First-principles data

K$_{3}$NaSe$_{4}$Zr [P$\bar{4}$3m, cubic] (cell parameters taken from NaAg$_{3}$ZrSe$_{4}$) was studied in r2SCAN0, where its calculated band gap E$_{g}$ equals 3.48 eV. AgCdTiZn [P4mm, tetragonal] (cell parameters taken from TiAgZnIn) was studied in HISS, where its calculated band gap E$_{g}$ equals 0.00 eV. Within HSE06, ordered Mg$_{0.4}$Zn$_{0.6}$S [R3m, rhombohedral] is found to have a calculated band gap E$_{g}$ of 3.58 eV. Within HSE06, BaCo$_{3}$O$_{5}$Sr [Amm2, orthorhombic] (remark: doubtful: the cell isn't fully relaxed) is found to have a calculated band gap E$_{g}$ of 0.00 eV.